Task: estimate the PW91 result for the (10-10) surface plane of wurtzite ZnO (P6_3mc) (11.2 Å thick).
Answer: computed band gap 1.11 eV
Measurements on bulk ZnO (adamantine, P63mc) find a band gap of 3.3 eV (300 K).